Calculated properties

[r2SCAN+rVV10] ferroelectric o-phase (Pca21) Hf0.5Zr0.5O2 (001) layer between two grounded Ta-terminated TaN (111) contacts, 8 cation planes thick, ordered alloy, rock-salt TaN strained to fit the film, abrupt single-domain model, polarization counted from cubic fluorite, with 1/2 H added for each outermost cation at its top interface, polarized toward the top interface, at the interface that the polarization points toward (remark: not checked against measurements; an electrode reconstructed): density of atomic contacts across the interface between film-side Hf and electrode-side N = 1.3 per nm², min. contact length (film Hf to electrode N) = 2.09 Å, mean contact distance between the film's hafnium and the electrode's nitrogen atoms = 2.09 Å, density of atomic contacts across the interface between film-side Zr and electrode-side Ta = 13.9 per nm², min. contact length (film Zr to electrode Ta) = 2.90 Å, mean contact distance between the film's zirconium and the electrode's tantalum atoms = 3.40 Å